Computed values

Crystal, Symmetry, Theory, Result
Mg6As, "Pm, No. 6", r2SCAN, energy of formation -0.23 eV per atom
BaMo2O6, C2/c, r2SCAN+rVV10, net moment 0.00 μB per atom
Zn3RuO5, Pmm2, "PET-OMat, harmonic, on a structure that the potential relaxed and DFT didn't", "lowest optical phonon at Γ (negative if imaginary) by a learned potential 22 cm⁻¹; highest phonon at Γ without the LO shift by a learned potential 673 cm⁻¹; lowest phonon among the waves that double the cell (negative if imaginary) by a learned potential 10 cm⁻¹; most imaginary phonon (negative, or 0 if there is none) by a learned potential 0 cm⁻¹; top of the phonon spectrum by a learned potential 673 cm⁻¹; mean phonon frequency by a learned potential 331 cm⁻¹"
Li2YbGeTe4, I-42m, r2SCAN+rVV10, bulk modulus 29 GPa
manganic phosphate (MnPO4), "Pnma, No. 62", r2SCAN, largest atomic moment 3.22 μB; magnetisation 0.00 T; lead of parallel spins over the best other order -19 meV per magnetic atom
Y3B, "Pnma, No. 62", r2SCAN, energy of formation -0.08 eV per atom
PmTaBr8, "P4/mmm, No. 123", r2SCAN+rVV10, energy of formation -1.31 eV per atom
KGaSe2, "I-4m2, No. 119", DD-r2SCANH with spin-orbit coupling, excess of the least direct gap over the band gap by DD-r2SCANH 0.13 eV
MnBi, P4/mmm, r2SCAN, magnetisation μ0M in r2SCAN 0.00 T
ZnCoFe2V2O10, "Pmn21, No. 31", r2SCAN+U, bulk modulus 117 GPa
Co2TaO5, "P-1, No. 2", HSE06, energy of formation -2.04 eV per atom
NiBe3P2, Pn-3m, r2SCAN, net moment 0.00 μB per atom
K2Fe2Cl7, "Imma, No. 74", r2SCAN+U+rVV10, calculated least direct gap 1.35 eV
Sc4AlN5, "P3m1, No. 156", r2SCAN, density 4.03 g/cm³; energy above competing phases 135 meV/atom; cohesive energy 6.30 eV/atom
Ta2Ir5Si, Pbam, r2SCAN, volume 14.8 Å³ per atom
SnGe5Si, I-4, r2SCAN, net moment 0.00 μB per atom